Computed values

We ran PBEsol on Al_In in La2Pt2In intermetallic (#127) (on 1 of 6 sublattice sites) and found that its electronic density of states near the Fermi level (within about 0.4 eV) is 0.625 states/eV per atom.